Calculated properties

reaction Ir(cod)(Cp)* + O* → Ir(cod)* + cyclo[CH(O)CHCHCHCH]* on Ir(211) precovered with 7.7 O per nm², 1.82 nm² cell, cod: 1,5-cyclooctadiene
functional: harmonic transition-state theory on RPBE//rev-vdW-DF2
remark: the path may rise further; the barrier may be too low, as DFT didn't follow the whole path; only an estimate, as no saddle converged; may be too fast, as any rise to the separated fragments isn't counted
base-10 logarithm of the per-site forward rate constant in s⁻¹ at 200 °C and unit coverages: -0.5
base-10 logarithm of the per-site forward rate constant in s⁻¹ at 300 °C and unit coverages: 1.9
base-10 logarithm of the per-site forward rate constant in s⁻¹ at 400 °C and unit coverages: 3.5

C2H5(ads) → CH3(ads) + CH2(ads) on mixed-terminated (Co/Si) CoSi2(110)
functional: harmonic transition-state theory on rev-vdW-DF2
remark: this method missed its lab check on barriers
log10 k_fwd (s⁻¹) at 200 °C: -1.8
log10 k_fwd (s⁻¹) at 300 °C: 0.8
log10 k_fwd (s⁻¹) at 400 °C: 2.6
log10 kb (s⁻¹ per site, unit coverages) at 300 °C: -1.7

CH2CCHNH* → CH2CCHN* + H* on θ-CuAl2(101) (Al/Cu-terminated)
functional: harmonic transition-state theory on RPBE//rev-vdW-DF2
log10 k_fwd (s⁻¹) at 200 °C: -6.1
log10 k_fwd (s⁻¹) at 300 °C: -2.7
log10 k_fwd (s⁻¹) at 400 °C: -0.3

reaction Ru(Me-amd)2(CO)2* → Ru(Me-amd)(CO)2* + Me-amd* on Ru(10-15) precovered with 5.9 NH per nm², 1.69 nm² cell, Me-amd: N,N'-dimethylacetamidinate
functional: harmonic transition-state theory on optB88-vdW//rev-vdW-DF2
remark: the same calculation in rev-vdW-DF2 missed its lab check on clean surfaces' barriers; the layer rearranges into a higher form than its reference, and a lower one may exist; the search may have missed a lower arrangement of the layer; may be too fast, as any rise to the separated fragments isn't counted
log10 k_fwd (s⁻¹) at 200 °C: 10.5
log10 k_fwd (s⁻¹) at 300 °C: 10.9
log10 k_fwd (s⁻¹) at 400 °C: 11.2
log10 of the probability of reaction per impinging gas molecule at 300 °C, provided the layer does not block it: 0.0

reaction Ni(iPr-dad)2* → Ni(iPr-dad)* + iPr-dad* on Al/Ni-terminated NiAl(110) precovered with 1.8 CH3CH(CH2)CH3 per nm², 1.64 nm² cell, iPr-dad: 1,4-diisopropyl-1,4-diazabutadiene
functional: harmonic transition-state theory on r2SCAN+rVV10//rev-vdW-DF2
remark: the same calculation in rev-vdW-DF2 missed its lab check on clean surfaces' barriers; DFT didn't follow the whole path; may be too fast, as any rise to the separated fragments isn't counted
log10 k_fwd (s⁻¹) at 200 °C: 4.6
log10 k_fwd (s⁻¹) at 300 °C: 5.6
log10 k_fwd (s⁻¹) at 400 °C: 6.4

H scission step AlH2(N(CH3)2)* → AlH(N(CH3)2)* + H* on the Al/Ru termination of RuAl(110)
functional: harmonic transition-state theory on rev-vdW-DF2
remark: this method missed its lab check on barriers
log10 k_fwd (s⁻¹) at 200 °C: 12.4
log10 k_fwd (s⁻¹) at 300 °C: 12.5
log10 k_fwd (s⁻¹) at 400 °C: 12.7
log10 of the reaction probability per gas-surface collision at 300 °C: 0.0

splitting of surface-bound CHCHNH into surface-bound CHCHN and one hydrogen adatom on the nickel/silicon-terminated (010) face of NiSi (b the shortest axis, c the longest)
functional: harmonic transition-state theory on optB88-vdW//rev-vdW-DF2
remark: the same calculation in rev-vdW-DF2 missed its lab check on barriers
log10 k_fwd (s⁻¹) at 200 °C: 2.2
log10 k_fwd (s⁻¹) at 300 °C: 4.1
log10 k_fwd (s⁻¹) at 400 °C: 5.4
log10 kb (s⁻¹ per site, unit coverages) at 300 °C: 5.1

Si2H6* → SiH3SiH2* + H* over Si-terminated NiSi2(111) in the presence of 1.7 PF3 per nm², slab cell with a surface area of 1.15 nm²
functional: harmonic transition-state theory on r2SCAN+rVV10//rev-vdW-DF2
remark: the same calculation in rev-vdW-DF2 missed its lab check on clean surfaces' barriers
log10 k_fwd (s⁻¹) at 200 °C: 6.8
log10 k_fwd (s⁻¹) at 300 °C: 7.7
log10 k_fwd (s⁻¹) at 400 °C: 8.3
log10 of the probability of reaction per impinging gas molecule at 300 °C, provided the layer does not block it: -4.2